[r²SCAN+U shifted to the HSE06 gap] Ba8CoNb6O24 (space group P-3m1): ordinary refractive index at 589 nm = 2.25, n_c(589 nm) = 2.17
[r²SCAN+rVV10 shifted to the HSE06 gap] triclinic C12H32N2O20P4Sn6 (space group P-1): 589 nm refractive index along an indicatrix axis inclined at 46° to b = 1.79, refractive index at 589 nm at 37° to the c axis = 1.80, 589 nm refractive index along an indicatrix axis inclined at 17° to a = 1.82